| Compound | Space group | System | Method | Remark | Net magnetic moment [μB/atom] |
|---|---|---|---|---|---|
| C<sub>14</sub>H<sub>20</sub>MnN<sub>2</sub>O<sub>10</sub> | P-1, #2 | - | mTASK | - | 0.11 |
| FeLiSe<sub>2</sub> | I4<sub>1</sub>/amd, #141 | - | WC | - | 0.65 |
| Co<sub>2</sub>Ru<sub>3</sub> | I4/mmm, #139 | -1.2% uniaxial strain along [001] | DFT-LDA | doubtful | 0.38 |
| Cr<sub>2</sub>Sc<sub>2</sub>Sr<sub>3</sub>As<sub>2</sub>O<sub>5</sub> | I4/mmm, #139 | on the lattice of Ba3Sc2Cr2As2O5 | GGA-PBEsol | - | 0.00 |
| GdSiO | R-3m | - | SCAN0 | - | 2.33 |
| VSrF<sub>6</sub> | R-3m, #166 | spins alternating (0001) planes | HSE | - | 0.00 |
| Li2MnGeSe4 | I-42m | spins parallel | r²SCAN50 | - | 0.62 |
| GaCr<sub>2</sub>Ta | P4/mmm, #123 | - | WC | - | 0.54 |
| RhKF<sub>6</sub> | R-3, #148 | +2% biaxial strain in the (10-10) plane, other dimensions held | DFT-LDA | - | 0.25 |
| MnAg<sub>3</sub>Sc<sub>3</sub>Se<sub>8</sub> | R-3m, #166 | - | r²SCAN | - | 0.21 |
| PdFe<sub>3</sub> | Immm, #71 | - | DFT-LDA | - | 2.10 |
| Ni<sub>2</sub>Pt<sub>2</sub>CoMn | P2/m, #10 | - | BLYP | - | 1.10 |
| TiAl<sub>2</sub>MnO<sub>6</sub> | R3, #146 | +0.5% biaxial strain in the (0001) plane | LC-ωPBE | not the ground state | 0.50 |
| VO2 | Fmm2 | - | r²SCAN+D3(BJ) | - | 0.27 |
| CoRh | Pnma | - | GGA-PBEsol | - | 0.98 |
| LiNi<sub>5</sub>P | P4/mmm, #123 | +4.5% uniaxial strain along [110], other dimensions held | GGA-PBEsol | - | 0.07 |